When a slab model of the (101) surface of Zn2Cu4Ca (~8 Å thick, indexed on the ordered crystal's axes, outermost Cu replaced by Au) is calculated with SCAN+rVV10, the electron work function is 4.86 eV.

We ran HSE on the (110) surface of MgZrPtPd [F-43m] (9.2 Å film) and found that its electron work function is 3.98 eV.

When the (0001) surface of Au [Fm-3m] (9.8 Å film) is calculated with r²SCAN, the electron work function is 5.13 eV. In experiments on Au (Fm-3m), the work function is 5.1 eV (approximate).

We ran HSE on cubic InRhRuTi (110) [F-43m, #216] (film 4.4 angstroms in thickness) and found that its electron work function is 4.57 eV.

We ran r²SCAN on hexagonal Ga6Cu3La2 (10-10) [P-62m, #189] (film 19.7 angstroms in thickness) (remark: doubtful: the cells may differ in a second way, such as a distortion that only some of them made, so their differences needn't come from the stated change) and found that its electron work function is 3.56 eV.

We ran r²SCAN on monoclinic Mo3Ta4 (100) [C2/m, #12] (film 10.1 angstroms in thickness) and found that its electron work function is 4.13 eV.

When the (010) surface of Cu7Zn2Ga2 [Imm2] (16.2 Å film) is calculated with HSE, the electron work function is 4.27 eV.

We ran GGA-PBEsol on tetragonal Cu2NiRh (100) [I-4m2, #119] (film 7.3 angstroms in thickness) and found that its electron work function is 4.98 eV.

We ran r2SCAN+D3(BJ)-ATM+SOC on hexagonal CdPdLa (10-10) [P-62m, #189] (film 19.8 angstroms in thickness) and found that its electron work function is 2.91 eV.

We ran GGA-PBEsol on the (001) surface of Ta6Mo5Co [Immm] (6.7 Å film) and found that its electron work function is 4.87 eV.

When the (100) surface of HfPtPdCu [I-4m2] (5.9 Å film) is calculated with GGA-PBEsol, the electron work function is 4.46 eV.

We ran r²SCAN on the (010) surface of Zr3TiVN5 [Imm2] (4.4 Å film) (remark: not the ground state) and found that its electron work function is 2.48 eV.

When hexagonal Pt3Fe (10-11) [P63/mmc, #194] (film 9.7 angstroms in thickness) is calculated with r²SCAN, the electron work function is 4.91 eV.

We ran GGA-PBEsol on the (100) surface of WCo2Pt [I-4m2] (3.7 Å film) and found that its electron work function is 5.10 eV.

We ran r2SCAN+rVV10 on tetragonal Hf2Sb (001) [I4/mmm, #139] (film 14.2 angstroms in thickness) and found that its electron work function is 4.25 eV.

We ran GGA-PBEsol on cubic InAg2Mg (110) [Fm-3m, #225] (film 7.0 angstroms in thickness) and found that its electron work function is 4.31 eV.

When a slab model of the (110) surface of InZnY2 (~10 Å thick, outermost In replaced by Al) is calculated with r²SCAN, the electron work function is 3.64 eV.

When tetragonal ZnRhMg (001) [I4/mmm, #139] (film 6.8 angstroms in thickness) is calculated with r²SCAN, the electron work function is 3.92 eV.

We ran WC on a slab model of the (0001) surface of Au4Nb (approximately 12 Å thick, {111} in cubic notation) and found that its electron work function is 5.07 eV.

We ran vdW-DF-cx on the point defect Se_Te (site 3 of 6) in a sheet of SnSb3Te6 (substituted fraction x = 1/12) and found that its electron work function is 4.79 eV.

We ran r²SCAN on hexagonal IrV3Zr2 (10-10) [P63/mmc, #194] (film 8.9 angstroms in thickness) and found that its electron work function is 3.58 eV.

When tetragonal Cu2Au (110) [I4/mmm, #139] (film 10.8 angstroms in thickness) is calculated with HISS+SOC, the electron work function is 4.93 eV.

We ran HSE on tetragonal Hf4CN (110) [I41md, #109] (film 10.7 angstroms in thickness) and found that its electron work function is 3.38 eV.

We ran r2SCAN+SOC on the (100) surface of Mg5In [Amm2] (8.1 Å film) and found that its electron work function is 3.49 eV.